First-principles data

Q: What does r2SCAN give for Al2InTi9 in P4/mmm?
A: The lattice parameter a is 4.080 Å and the unit cell dimension c is 12.24 Å.